First-principles data

DyCo12B6 (R-3m) by r²SCAN => formation energy per atom -0.25 eV/atom
CsLiHgTe2 (I-4m2) by r2SCAN+rVV10 => formation energy per atom -0.92 eV/atom
rock-salt FRb by r2SCAN0 => formation energy per atom -2.90 eV/atom [expt.: formation enthalpy = -2.847 eV/atom (298 K)]
LaCoGe2 (Cmcm) by r²SCAN => formation energy per atom -0.66 eV/atom
Fe6Hf5Ta (Cmmm, #65) by r²SCAN => formation energy per atom -0.12 eV/atom
CrDyO3 (Pnma, #62) by r2SCAN+U => formation energy per atom -3.26 eV/atom
double perovskite Ba2MgO6W (Fm-3m, #225) by r²SCAN => formation energy per atom -3.02 eV/atom
CaCoLa2O6 (R-3, #148) by r2SCAN+U => formation energy per atom -2.86 eV/atom
AlFeSc (Amm2, #38), spin-paired calculation by r²SCAN => formation energy per atom -0.15 eV/atom
LiO6Si2Ti (C2/c, #15) by r²SCAN => formation energy per atom -2.97 eV/atom
Hf4N4Y (I4/m, #87) by r²SCAN => formation energy per atom -1.72 eV/atom
Nb3GeC (Cmcm) by r²SCAN => formation energy per atom -0.64 eV/atom
Cd3STe2 (Imm2, #44) by r2SCAN+rVV10 => formation energy per atom -0.59 eV/atom
Co13Ir2 (P-1, #2) by r²SCAN => formation energy per atom 0.02 eV/atom
Ag2GeS4Sr (I222, #23) by r2SCAN+rVV10 => formation energy per atom -0.89 eV/atom
Ga2SbAs (I-42d) by HSE06+D3 => formation energy per atom -0.29 eV/atom
AlAs2Na3 (Ibam, #72) by r²SCAN => formation energy per atom -0.66 eV/atom
Mn3Co4Si (R-3m) by r²SCAN => formation energy per atom -0.30 eV/atom
orthorhombic LaO3Sc by r²SCAN => formation energy per atom -3.83 eV/atom
GeMg2Ru (P6_3/mmc, #194) by r2SCAN+rVV10 => formation energy per atom -0.24 eV/atom
O4PbSi (P3_121, #152) by r²SCAN => formation energy per atom -1.80 eV/atom
In9KNi2 (P6/mmm, #191) by GGA-PBEsol => formation energy per atom -0.15 eV/atom
LuO6SbTi (P312, #149) by r²SCAN => formation energy per atom -2.81 eV/atom
CuPN2 (I-42d) by r2SCAN+rVV10 => formation energy per atom -0.33 eV/atom
beta-InSe by rev-vdW-DF2 => formation energy per atom -0.49 eV/atom [expt.: InSe (phase not stated): formation enthalpy = -118 kJ/mol (298.15 K)]
AgBC4N4 (P-43m, #215) by r²SCAN => formation energy per atom 0.30 eV/atom
AlGa3N4 (Pm, #6) by r²SCAN => formation energy per atom -0.89 eV/atom
As3Ba5O (I4/mcm, #140) by r²SCAN => formation energy per atom -1.64 eV/atom
Ho3Ni2Sn3 (Cmcm) by r²SCAN => formation energy per atom -0.74 eV/atom
N3Sc4Zn (P6_3/mmc, #194) by r²SCAN => formation energy per atom -1.67 eV/atom
Na3Sb (P6_3/mmc, #194) by HSE06+D3 => formation energy per atom -0.54 eV/atom [expt.: formation enthalpy = -227 kJ/mol (hexagonal, 298 K)]
Ba3Zn2P4 (C2/m) by HSE => formation energy per atom -0.96 eV/atom